(110) RuTi surface (#221), film thickness 12.8 Å; DFT (LDA); mean distance to the nearest neighbour 2.567 Å; distance between the film's outermost nuclei 10.72 Å; shortest distance between two atoms 2.476 Å
PtTe (#166); DFT-PBE; density of states within about 0.4 eV of the Fermi level 0.457 states/eV per atom
As$_2$Br$_3$PZn$_6$ (#1); HSEsol; calculated band gap 1.06 eV
MoW (#47); DFT-PBEsol; volume 15.5 Å³ per atom